Simulation summary

r2SCAN on r2SCAN+rVV10 geometries gives reacted F2 (split into 2 × F (on Al)) on am-Al2O3 with a surface OH concentration of 7.2 per nm² (0.90 nm⁻² coverage) (remark: one small patch, and a learned potential made the glass; the surface is metastable, as it has a lower form; other products may be lower) a ΔVL on adsorption with respect to the adsorbate-free substrate of 0.42 eV.
r2SCAN on r2SCAN+rVV10 geometries predicts that reacted EtOH (split into C2H5O (on Hf) and H (on O)) on bare monoclinic HfO2(001) (coverage 0.95 per nm²) (remark: the surface is metastable, as it has a lower form; other products may be lower) has a ΔVL on adsorption with respect to the adsorbate-free substrate of -0.30 eV.
r2SCAN on r2SCAN+rVV10 geometries predicts that reacted HNEtMe (turned into C3H10N (with H from the slab, with no bond to the surface)) on SiO2(101) (α-cristobalite, single SiOH: 4.9 nm⁻²) (0.61 nm⁻² coverage) (remark: other products may be lower) has a ΔVL on adsorption with respect to the adsorbate-free substrate of -0.74 eV.
r2SCAN on r2SCAN+rVV10 geometries gives reacted H2O2 (split into O (on Si) and H2O (with no bond to the surface)) on H-terminated Si(100)-(2×1) (one H per dimer atom) (0.85 nm⁻² coverage) (remark: other products may be lower) a ΔVL on adsorption with respect to the adsorbate-free substrate of -0.06 eV.
r2SCAN on r2SCAN+rVV10 geometries gives the adsorbed product of the step HfCl3* → HfCl2* + Cl* (earlier: HfCl4 dissociates at its bond to Cl) on clean m-ZrO2(-111) (0.75 nm⁻² coverage) (remark: the product may have lower forms) a ΔVL on adsorption with respect to the adsorbate-free substrate of 0.84 eV.
r2SCAN on r2SCAN+rVV10 geometries predicts that intact adsorbed acetic acid on bare Ge(100), with buckled dimers (p(2×2)) (coverage 0.78 per nm²) has a ΔVL on adsorption with respect to the adsorbate-free substrate of -0.80 eV.
r2SCAN on r2SCAN+rVV10 geometries predicts that reacted XeF2 (split into Xe (with no bond to the surface), F (on Si) and F (on Ge)) on (2×1)-reconstructed Si0.5Ge0.5(100) with each dimer atom capped by a single H (0.82 nm⁻² coverage) (remark: one random arrangement of the alloy; other products may be lower) has a ΔVL on adsorption with respect to the adsorbate-free substrate of 0.18 eV.
r2SCAN on r2SCAN+rVV10 geometries predicts that the adsorbed product of the step O-H* + InMe3 → O-InMe2* + CH4 on surface-hydroxylated anatase TiO2(001) (4.7 OH_t/nm²) (0.78 nm⁻² coverage) (remark: the real surface's full reconstruction is left out; the product may have lower forms) has a ΔVL on adsorption with respect to the adsorbate-free substrate of -0.29 eV.
r2SCAN on r2SCAN+rVV10 geometries gives reacted acetylacetone (enol) (split into C5H7O2 (on N and Si) and H (on N)) on adsorbate-free β-Si3N4(0001) (0.67 nm⁻² coverage) (remark: the surface is metastable, as it has a lower form; other products may be lower) a ΔVL on adsorption with respect to the adsorbate-free substrate of -0.44 eV.
r2SCAN on r2SCAN+rVV10 geometries gives the adsorbed product of the step O-SiH3* + H2O → O-SiH2(OH)* + H2 (earlier: SiH3(NiPr2) binds at O-H and loses NiPr2 as HNiPr2) on am-InGaZnO4 with a surface OH concentration of 6.9 per nm² (0.86 nm⁻² coverage) (remark: one small patch, and a learned potential made the glass; the surface is metastable, as it has a lower form; the product may have lower forms) a ΔVL on adsorption with respect to the adsorbate-free substrate of 0.19 eV.
r2SCAN on r2SCAN+rVV10 geometries gives reacted EtOH (split into C2H5O (on Zn) and H (on O)) on hydroxyl-covered wurtzite-type ZnO(0001) bearing 5.6 bridge-bonded OH groups per square nanometer (0.92 nm⁻² coverage) (remark: the slab has an unscreened polarization field; other products may be lower) a ΔVL on adsorption with respect to the adsorbate-free substrate of 0.99 eV.
r2SCAN on r2SCAN+rVV10 geometries predicts that the adsorbed product of the step OH* + EtSH → SEt* + H2O on hydroxylated bixbyite In2O3(111) substrate with 3.4 × 10¹⁴ bridging OH groups/cm² (0.56 nm⁻² coverage) (remark: the product may have lower forms) has a ΔVL on adsorption with respect to the adsorbate-free substrate of 0.04 eV.